First-principles data

rock-salt aluminum nitride (under 3 GPa pressure) was studied in DFT (PBE), where its enthalpy difference with respect to wurtzite equals 127.7 meV per atom.
trigonal yttrium gallium nitride (YGaN2) (space group P3m1) (under biaxial strain of +2.4% in the (0001) plane, other dimensions fixed) was studied in DFT (PBEsol), where its lowest q = 0 optical phonon frequency ν_opt (minus sign if imaginary) equals 123.2 cm-1.
cubic CaO6PbRuZr (space group F-43m) was studied in r2SCAN meta-GGA, where its density of states N(E) averaged over approximately EF ± 0.2 eV equals 0.259 states/eV per atom, its spin polarisation in the vicinity of the Fermi level equals -100 % and its largest atomic spin magnetic moment equals 1.461 μB.
rhombohedral lanthanum scandium ruthenium oxide (LaSc2RuO6) (space group R3) (under +6.75% shear between [0001] and [1-100]) was studied in HSE06+D3(BJ)-ATM, where its largest atomic spin magnetic moment equals 0.637 μB.